Simulation summary

HSE06+D3 gives CdIn2GeN4 (space group I-42m) a net spin moment of 0.00 μB/atom. r2SCAN meta-GGA gives HfTaO3N (space group P21) a net spin moment of 0.00 μB/atom.